gas-phase reaction AlHMe2 → AlMe2 + H; ωB97M(2)//PBE0-D3(BJ) (remark: not checked against measurements); DH_298 (bond dissociation enthalpy): 358.3 kJ/mol
gas-phase reaction Si(OMe)3(OSiMe3) → Si(OMe)3 + OSiMe3; PBE0-D3(BJ) (remark: not checked against measurements); DH_298 (bond dissociation enthalpy): 573.3 kJ/mol; reaction entropy ΔSr (298 K, 1 bar): 195 J/(mol K)
gas-phase reaction GaMe2(GeH3) → GaMe2 + GeH3; ωB97M-V//PBE0-D3(BJ) (remark: not checked against measurements); DH_298 (bond dissociation enthalpy): 275.1 kJ/mol; reaction Gibbs energy, ΔrG, at T = 298 K and p = 1 bar: 236 kJ/mol; reaction Gibbs energy, ΔrG, at T = 500 K and p = 1 bar: 208 kJ/mol; reaction Gibbs energy, ΔrG, at T = 700 K and p = 1 bar: 180 kJ/mol
the gas-phase reaction SeMe(OiPr) → SeMe + OiPr; ωB97M-V//PBE0-D3(BJ) (remark: not checked against measurements); DH_298 (bond dissociation enthalpy): 222.6 kJ/mol; reaction Gibbs energy, ΔrG, at T = 298 K and p = 1 bar: 173 kJ/mol; reaction Gibbs energy, ΔrG, at T = 500 K and p = 1 bar: 138 kJ/mol; reaction Gibbs energy, ΔrG, at T = 700 K and p = 1 bar: 103 kJ/mol
gas-phase reaction Cu(OMe) → Cu + OMe; ωB97M-V//PBE0-D3(BJ) (remark: not checked against measurements); DH_298 (bond dissociation enthalpy): 242.9 kJ/mol; reaction Gibbs energy, ΔrG, at T = 298 K and p = 1 bar: 209 kJ/mol; reaction Gibbs energy, ΔrG, at T = 500 K and p = 1 bar: 185 kJ/mol; reaction Gibbs energy, ΔrG, at T = 700 K and p = 1 bar: 162 kJ/mol
gas-phase reaction Ir(EtCp)(C2H4)2 → Ir(C2H4)2 + EtCp; r²SCAN-D4//PBE0-D3(BJ) (remark: not checked against measurements); DH_298 (bond dissociation enthalpy): 331.7 kJ/mol
gas-phase reaction B(CF3)3 → B(CF3)2 + CF3; PBE0-D3(BJ) (remark: not checked against measurements); DH_298 (bond dissociation enthalpy): 399.2 kJ/mol; reaction entropy ΔSr (298 K, 1 bar): 196 J/(mol K)
gas-phase reaction Pd(allyl)2 → Pd(allyl) + allyl; r²SCAN-D4//PBE0-D3(BJ) (remark: not checked against measurements); DH_298 (bond dissociation enthalpy): 295.9 kJ/mol
gas-phase reaction GaCl(OiPr)2 → GaCl(OiPr) + OiPr; PBE0-D3(BJ) (remark: not checked against measurements); DH_298 (bond dissociation enthalpy): 348.3 kJ/mol; reaction entropy ΔSr (298 K, 1 bar): 191 J/(mol K)
gas-phase reaction FeCp2 → FeCp + Cp; CCSD(T)//PBE0-D3(BJ) (remark: not checked against measurements; a ground state's spin is unsure; a large T1 diagnostic); DH_298 (bond dissociation enthalpy): 484.0 kJ/mol
the gas-phase reaction Zr(OMe)3(OiPr) → Zr(OMe)2(OiPr) + OMe; r²SCAN-D4//PBE0-D3(BJ) (remark: not checked against measurements); DH_298 (bond dissociation enthalpy): 443.2 kJ/mol
gas-phase reaction Sn(SH)4 → Sn(SH)3 + SH; PBE0-D3(BJ) (remark: not checked against measurements); DH_298 (bond dissociation enthalpy): 277.3 kJ/mol; reaction entropy ΔSr (298 K, 1 bar): 156 J/(mol K)
gas-phase reaction Cr(CO)5(PF3) → Cr(CO)4(PF3) + CO; r²SCAN-D4//PBE0-D3(BJ) (remark: this method missed its lab check); DH_298 (bond dissociation enthalpy): 194.8 kJ/mol
gas-phase reaction Ag(hfac)(CO) → Ag(hfac) + CO, hfac: hexafluoroacetylacetonato; PBE0-D3(BJ) (remark: not checked against measurements); DH_298 (bond dissociation enthalpy): 106.6 kJ/mol; reaction entropy ΔSr (298 K, 1 bar): 145 J/(mol K)
the gas-phase reaction Sn(hmds)2 → Sn(hmds) + hmds, hmds: bis(trimethylsilyl)amido; r²SCAN-D4//PBE0-D3(BJ) (remark: not checked against measurements); DH_298 (bond dissociation enthalpy): 303.6 kJ/mol
the gas-phase reaction ScCp2(NCO) → ScCp2 + NCO; r²SCAN-D4//PBE0-D3(BJ) (remark: not checked against measurements); DH_298 (bond dissociation enthalpy): 481.9 kJ/mol
gas-phase reaction MoOBr3 → MoOBr2 + Br; PBE0-D3(BJ); DH_298 (bond dissociation enthalpy): 268.6 kJ/mol; reaction entropy ΔSr (298 K, 1 bar): 129 J/(mol K)
gas-phase reaction NF2Cl → NF2 + Cl; ωB97M(2)//PBE0-D3(BJ) (remark: not checked against measurements); DH_298 (bond dissociation enthalpy): 144.2 kJ/mol
the gas-phase reaction TaF → Ta + F; r²SCAN-D4//PBE0-D3(BJ) (remark: spin-orbit coupling is treated only roughly; the program warned about an electronic state); DH_298 (bond dissociation enthalpy): 563.6 kJ/mol
gas-phase reaction SnH3Br → SnH2Br + H; ωB97M(2)//PBE0-D3(BJ); DH_298 (bond dissociation enthalpy): 311.7 kJ/mol
the gas-phase reaction ZrI3 → ZrI2 + I; r²SCAN-D4//PBE0-D3(BJ) (remark: not checked against measurements; a ground state's spin is unsure); DH_298 (bond dissociation enthalpy): 358.3 kJ/mol
gas-phase reaction TaO(OH)3 → TaO(OH)2 + OH; ωB97M-V//PBE0-D3(BJ) (remark: not checked against measurements); DH_298 (bond dissociation enthalpy): 527.0 kJ/mol; reaction Gibbs energy, ΔrG, at T = 298 K and p = 1 bar: 476 kJ/mol; reaction Gibbs energy, ΔrG, at T = 500 K and p = 1 bar: 442 kJ/mol; reaction Gibbs energy, ΔrG, at T = 700 K and p = 1 bar: 409 kJ/mol
gas-phase reaction ZnF2 → ZnF + F; ωB97M-V//PBE0-D3(BJ); DH_298 (bond dissociation enthalpy): 498.6 kJ/mol; reaction Gibbs energy, ΔrG, at T = 298 K and p = 1 bar: 457 kJ/mol; reaction Gibbs energy, ΔrG, at T = 500 K and p = 1 bar: 429 kJ/mol; reaction Gibbs energy, ΔrG, at T = 700 K and p = 1 bar: 400 kJ/mol
gas-phase reaction BI2 → BI + I; r²SCAN-D4//PBE0-D3(BJ) (remark: not checked against measurements); DH_298 (bond dissociation enthalpy): 242.9 kJ/mol